First-principles data

crystal & symmetry & system & method & result \\
\hline
Ca2Pd2Cd & Immm, orthorhombic & (001)-oriented surface & r²SCAN & work function 2.40 eV \\
Al4GeAs2I2 & C2221, orthorhombic & - & HSE06+D3 & calculated band gap 1.99 eV \\
UWO6 & P4 & - & r2SCAN+D4 & calculated least direct gap 2.22 eV \\
Er2Pt & Pnma & - & r²SCAN & energy of formation -1.08 eV per atom \\
γ-lithium orthovanadate & - & - & r²SCAN & net moment 0.00 μB per atom \\
ThUTe2 & P4/mmm & - & r²SCAN & density 9.56 g/cm³; energy above competing phases 66 meV/atom; cohesive energy 5.04 eV/atom; states at Fermi level 0.84 per eV per atom \\
Si: silicon with 1 O and 2 H added, and 1 Si removed, structure ce154e & - & - & PBEsol & energy from the start 0.13 eV \\
Ca2H3Br & P-3m1, trigonal & gap: HSE06 & the Bethe-Salpeter equation (on r2SCAN's bands) & height of the first bright exciton above the lowest singlet 0.000 meV \\